crystal	space group	system	method	remark	defect formation energy [eV]
ordered Ga0.625Al0.375As0.125Sb0.875	Pmm2	neutral Ga vacancy defect (Vac_Ga) (site 2 of 3), 32-atom cell, μi = μi(pure element)	optB86b-vdW	doubtful: it includes the strain energy of another functional's geometry	1.66